When S substituting for O (4-fold site) in BaCa2MgSi2O8 (space group P-3) (12.5% S) is calculated with HSE06, the c-axis length is 6.982 Å, the avg. dopant–NN distance is 2.104 Å and the change in cell volume per atom is 11.93 %.
When Ta substituting for Ca in CaCuO2 (space group P4/mmm) (1 in 8) is calculated with r2SCAN, the c-axis length is 3.175 Å and the change in cell volume per atom is 1.556 %.
When Au substituting for Ge in HfGeO4 (space group I41/a) (1 in 4) is calculated with HSE06, the c-axis length is 10.48 Å, the average of the 4 shortest interatomic distances from the doping site is 1.976 Å and the change in cell volume per atom is 2.876 %.
We ran PBEsol on Cu3Ag3Sn2Sb2 (space group Pm) (remark: doubtful) and found that its c-axis length is 8.405 Å.
We ran r2SCAN+D3(BJ) on Sn substituting for Ga in GaPSe4 (space group P-42c) (1 in 4) and found that its c-axis length is 8.677 Å, its average of the 4 shortest interatomic distances from the doping site is 2.705 Å and its change in cell volume per atom is 1.829 %.
We ran PBEsol on Si substituting for O in gadolinium vanadate (GdVO4) (space group I41/amd) (12.5% Si) and found that its c-axis length is 6.731 Å and its change in cell volume per atom is 5.862 %.
We ran HSE06 on S substituting for O (2-fold site) in MnHfAs2O8 (space group I-4m2) (1 in 24) (remark: not the ground state) and found that its c-axis length is 6.150 Å, its avg. dopant–NN distance is 2.050 Å and its change in cell volume per atom is 4.420 %.
When As substituting for O (site 1 of 2) in minium (red lead) (1 in 16) is calculated with r2SCAN, the c-axis length is 6.732 Å, the average of the 3 shortest interatomic distances from the doping site is 2.744 Å and the change in cell volume per atom is 2.460 %.
When Pb substituting for In (site 3 of 4) in In2GaPAs2 (space group P3m1) (1 in 12) is calculated with r2SCAN (remark: doubtful), the c-axis length is 20.50 Å.
When Ti substituting for Ge in GeAs2Te4 (space group R-3m) (1 in 4) is calculated with r2SCAN+rVV10 (remark: doubtful), the c-axis length is 40.14 Å.
We ran r2SCAN on LaBiPbSnO6 (space group R3) (remark: doubtful: two programs disagree under PBEsol) and found that its c-axis length is 14.49 Å.